Calculated properties

1. Y2FeNiAl4 [Amm2]: r2SCAN meta-GGA maximum spin moment within an atomic sphere 2.14 μB
2. Ce3Ru4Sn13 [Pm-3n]: r2SCAN meta-GGA maximum spin moment within an atomic sphere 0.94 μB, energy difference E<sub>non</sub>-AM − E<sub>AM</sub> between the most stable non-altermagnetic and altermagnetic orders -19 meV per magnetic atom
3. BiAlIrO6 [P-31c]: r2SCAN meta-GGA maximum spin moment within an atomic sphere 1.01 μB
4. MnB<sub>2</sub>S<sub>4</sub>O<sub>16</sub> [P2<sub>1</sub>/c, monoclinic]: r2SCAN+U maximum spin moment within an atomic sphere 4.29 μB, mean spin splitting ⟨ΔE<sub>s</sub>⟩ of the filled bands (topmost 1 eV) 0.004 eV, average spin splitting within 1 eV above the conduction band minimum 0.014 eV, energy difference E<sub>non</sub>-AM − E<sub>AM</sub> between the most stable non-altermagnetic and altermagnetic orders 0.0 meV per magnetic atom
5. chromium arsenide (CrAs) [P6<sub>3</sub>/mmc, hexagonal]: r2SCAN meta-GGA maximum spin moment within an atomic sphere 2.84 μB, mean spin splitting ⟨ΔE<sub>s</sub>⟩ of the filled bands (topmost 1 eV) 0.295 eV, average spin splitting within 1 eV above the conduction band minimum 0.22 eV, maximum current spin polarization 0.0 %, energy difference E<sub>non</sub>-AM − E<sub>AM</sub> between the most stable non-altermagnetic and altermagnetic orders 26 meV per magnetic atom; vs expt.: CrAs (MnP type, Pnma): ordered moment = 1.7 μB (for Cr, double helical order)
6. Hf3Fe4Ge4 [Immm]: r2SCAN meta-GGA maximum spin moment within an atomic sphere 2.39 μB, mean spin splitting ⟨ΔE<sub>s</sub>⟩ of the filled bands (topmost 1 eV) 0.072 eV, average spin splitting within 1 eV above the conduction band minimum 0.086 eV, maximum current spin polarization 25 %, energy difference E<sub>non</sub>-AM − E<sub>AM</sub> between the most stable non-altermagnetic and altermagnetic orders 12 meV per magnetic atom
7. strontium europium iridium oxide Sr<sub>3</sub>EuIrO<sub>6</sub> [R-3c, rhombohedral]: r2SCAN meta-GGA maximum spin moment within an atomic sphere 6.13 μB
8. SrMn<sub>3</sub>(CO<sub>3</sub>)<sub>4</sub> [R32, rhombohedral]: r2SCAN+U maximum spin moment within an atomic sphere 4.24 μB